{"formula": "AlNaAsH", "sg": "P63mc, no. 186", "xc": "DFT-HSE06", "formation energy [eV per atom]": -0.52}
{"formula": "InBN2", "sg": "P-4m2, no. 115", "case": "at p = 1.5 GPa", "xc": "DFT-r2SCAN", "calculated band gap [eV]": 1.15}
{"formula": "SnHfS2Se2", "sg": "C2/m, no. 12", "xc": "HISS", "calculated smallest direct gap [eV]": 1.627}
{"formula": "MoCrB2", "sg": "Amm2", "xc": "AM05", "remark": "doubtful: it includes the strain energy of another functional's geometry", "formation energy [eV per atom]": -0.55}